Computed values

According to r2SCAN+rVV10, InGaSe2 (P3m1) (+3% uniaxial strain along [11-20]) has an electron effective mass of 0.10 m_0.
According to r2SCAN+D4, an isolated sheet of HAlO2 (uniaxial strain of +2.4% in the sheet plane, transverse to the shortest primitive vector) (remark: doubtful: the differences between the cells may be largely numerical noise or rounding) has an electron effective mass of 0.68 m_0.
According to PBEsol, InGa2P3 (#44) (pressure: 1 GPa) has an electron effective mass of 0.09 m_0.
According to PBE, ordered Ba0.5Ca0.5ZrO3 (#25) has an electron effective mass of 0.71 m_0.
At the r2SCAN+D3(BJ) level, K2CaH2Cl2 (#123) shows an electron effective mass of 0.83 m_0.
At the r2SCAN level, ordered Ba0.5Ca0.5SnO3 (#121) shows an electron effective mass of 0.30 m_0.
At the PBE level, MgZn3O4 (Pmm2) shows an electron effective mass of 0.20 m_0.
At the optB88-vdW level, CdIn2S4 (Fd-3m) shows an electron effective mass of 0.09 m_0. In the lab, it shows an electron mass of 0.18 m_e.
According to PBE, rock-salt MgS has an electron effective mass of 0.34 m_0.
At the r2SCAN level, CSn2SiO8 (#156) shows an electron effective mass of 0.45 m_0.
According to r2SCAN, Hf3SiO8 (Immm) has an electron effective mass of 0.88 m_0.
According to PBEsol, ZrSi2GeO8 (#2) has an electron effective mass of 0.54 m_0.